First-principles data

crystal, space group, system, experiment, theory, remark, computed bandgap energy [eV]
Ge9Si, I-4m2, under +1.5% shear between [100] and [001], -, r²SCANh, "doubtful: the step to a band edge, which was taken from another method's bands, may not hold here", 0.81
MgHgS2, P3m1, -2% [0001] uniaxial strain, -, PBE, -, 0.77
Sb2STe2, R3m, -0.5% isotropic strain within the (0001) plane, -, r²SCAN+rVV10, "doubtful: the k-points may have missed a band edge, or a crossing of bands", 0.44
Sn3N4, Fd-3m, under 20 GPa, "Sn3N4 (γ, spinel, Fd-3m) at ambient pressure: band gap = 1.55 eV", r²SCANh, -, 2.62
ZrHf, P-6m2, +1% isotropic strain within the (0001) plane, -, PBE, -, 0.00
alpha-LiAlO2, R-3m, +0.75% biaxial strain in the (0001) plane, -, GW (G0W0 from PBE), -, 9.03
zinc-blende MgSe, F-43m, -, band gap = 4.0 eV (zincblende), PBEsol+D3(BJ), -, 2.77
antiperovskite Na3OCl, -, -, -, LDA, -, 2.16
Lu2Ge2O5, P-3m1, at 1.5 GPa, -, PBEsol, -, 0.47
SnNi2Co2Si7, Fmm2, -, -, LDA, -, 0.00
thenardite (Na2SO4), Fddd, -, -, PBE0@PBE, -, 7.58
Al3Ga3In2N8, Pm, -1% isotropic strain within the (001) plane, -, PBEsol+D3(BJ), -, 1.11